Simulation summary

- Na2Li7Sb3 (P-3m1): optB86b-vdW formation energy -0.62 eV/atom
- HfCu4Si2 (P4_2/mnm): r²SCAN formation energy -0.33 eV/atom
- Na3CuF6 (Ia-3): r²SCAN+U formation energy -2.48 eV/atom
- LiGe6(BF4)N6F6 (P2_1): vdW-DF-cx formation energy -1.58 eV/atom
- Ac2CuGa3 (P6/mmm): r²SCAN formation energy -0.58 eV/atom
- PbIn15O24 (P1), nonmagnetic calculation: HSE formation energy -1.57 eV/atom
- AcGe3 (I4/mmm): r²SCAN formation energy -0.41 eV/atom
- TlMg13Te7Se7 (R3): HSEsol formation energy -1.09 eV/atom
- YNi4Zn2 (I4/mmm): r²SCAN formation energy -0.26 eV/atom
- ordered Mg0.5Zn0.5O (I-42d): r²SCAN formation energy -2.25 eV/atom
- Na2GeO3 (sodium germanate) (C2/m): r²SCAN formation energy -1.88 eV/atom
- Pb4CdTe5 (I4/m): r²SCAN+rVV10 formation energy -0.46 eV/atom
- Ra5Hg3Sb (Cmmm): r²SCAN+D4 formation energy -0.60 eV/atom
- SrTa2O6 (strontium metatantalate) (Aea2): HSE formation energy -3.08 eV/atom
- Ca3AuAl3Ge2 (P-62m): r²SCAN+rVV10 formation energy -0.69 eV/atom
- CsTaO3 (Fd-3m): r²SCAN+rVV10 formation energy -2.85 eV/atom